Simulation summary

* GaAl4P4As in R3m, No. 160, (11-20) slab, 5.8 Å thick film: SCAN (remark: doubtful: it includes the strain energy of another functional's geometry) surface formation energy 1.05 J/m²
* Co (cobalt), thin (001)-oriented layer, thickness ≈ 12 Å, Fe substituted for the outermost Co: PW91 computed band gap E_g 0.00 eV